Computed values

Q: What does r²SCAN give for the Cu_Mo-O_i pair in Mo (#229) (supercell size: 108 sites) (remark: not checked against measurements; the interaction reaches far, so further shells and periodic images may matter; only an order of magnitude, with no vibrational entropy)?
A: The log₁₀ K<sub>eq</sub> for the pairing reaction X + Y ⇌ XY at 100 °C (dilute limit, concentrations normalized per host atom) is 14.4 and the log₁₀ K<sub>eq</sub> for the pairing reaction X + Y ⇌ XY at 400 °C (dilute limit, concentrations normalized per host atom) is 8.1.

Task: estimate the RPBE on rescaled r2SCAN geometries result for the F-H complex (off-center substitutional F at the Ru site, interstitial H) in Ru (#194) (supercell size: 96 sites) (remark: not checked against measurements; may include binding to the vacancy beside F; the interaction reaches far, so further shells and periodic images may matter; only an order of magnitude, with no vibrational entropy).
Answer: log₁₀ K<sub>eq</sub> for the pairing reaction X + Y ⇌ XY at 100 °C (dilute limit, concentrations normalized per host atom) 6.2 and log₁₀ K<sub>eq</sub> for the pairing reaction X + Y ⇌ XY at 400 °C (dilute limit, concentrations normalized per host atom) 3.7

Task: estimate the RPBE on rescaled r2SCAN geometries result for the substitutional Cu-Cu pair on Al sites in Al (#225) (supercell size: 108 sites) (remark: not checked against measurements; may not be converged with the k-mesh; only an order of magnitude, with no vibrational entropy).
Answer: log₁₀ K<sub>eq</sub> for the pairing reaction X + Y ⇌ XY at 100 °C (dilute limit, concentrations normalized per host atom) 1.6

Q: What does r²SCAN give for the C-F pair (interstitial C and F off-centre on a vacant Rh site) in Rh (Fm-3m) (108-site supercell) (remark: not checked against measurements; may include binding to the vacancy beside F; only an order of magnitude, with no vibrational entropy)?
A: The log₁₀ K<sub>eq</sub> for the pairing reaction X + Y ⇌ XY at 100 °C (dilute limit, concentrations normalized per host atom) is 6.4 and the log₁₀ K<sub>eq</sub> for the pairing reaction X + Y ⇌ XY at 400 °C (dilute limit, concentrations normalized per host atom) is 3.8.

Q: What does RPBE on rescaled r2SCAN geometries give for the Co_Cu-H_i pair in Cu (#225) (supercell size: 108 sites) (remark: not checked against measurements; only an order of magnitude, with no vibrational entropy)?
A: The log₁₀ K<sub>eq</sub> for the pairing reaction X + Y ⇌ XY at 100 °C (dilute limit, concentrations normalized per host atom) is 3.2 and the log₁₀ K<sub>eq</sub> for the pairing reaction X + Y ⇌ XY at 400 °C (dilute limit, concentrations normalized per host atom) is 2.3.

Task: estimate the r²SCAN result for the complex of substitutional Si_Ir with off-centre O_Ir in Ir (#225) (supercell size: 108 sites) (remark: not checked against measurements; may include binding to the vacancy beside O; the interaction reaches far, so further shells and periodic images may matter; only an order of magnitude, with no vibrational entropy).
Answer: log₁₀ K<sub>eq</sub> for the pairing reaction X + Y ⇌ XY at 100 °C (dilute limit, concentrations normalized per host atom) 18.6 and log₁₀ K<sub>eq</sub> for the pairing reaction X + Y ⇌ XY at 400 °C (dilute limit, concentrations normalized per host atom) 10.5

Q: What does PBEsol on rescaled r2SCAN geometries give for the complex of substitutional Ru_Ni with off-centre O_Ni in NiAl (#221) (isostructural with CsCl, 108 atomic sites per supercell) (remark: not checked against measurements; may include binding to the vacancy beside O; only an order of magnitude, with no vibrational entropy)?
A: The log₁₀ K<sub>eq</sub> for the pairing reaction X + Y ⇌ XY at 100 °C (dilute limit, concentrations normalized per host atom) is 2.7 and the log₁₀ K<sub>eq</sub> for the pairing reaction X + Y ⇌ XY at 400 °C (dilute limit, concentrations normalized per host atom) is 2.1.

Q: What does PBEsol on rescaled r2SCAN geometries give for off-center C_Ni paired with off-center O_Ni in NiSi (#62) (isostructural with MnP, 96 atomic sites per supercell) (remark: not checked against measurements; may include binding to the vacancies beside the guests; the two sharing one site, which wasn't tried, may be lower; the interaction reaches far, so further shells and periodic images may matter; only an order of magnitude, with no vibrational entropy)?
A: The log₁₀ K<sub>eq</sub> for the pairing reaction X + Y ⇌ XY at 100 °C (dilute limit, concentrations normalized per host atom) is 17.4 and the log₁₀ K<sub>eq</sub> for the pairing reaction X + Y ⇌ XY at 400 °C (dilute limit, concentrations normalized per host atom) is 9.8.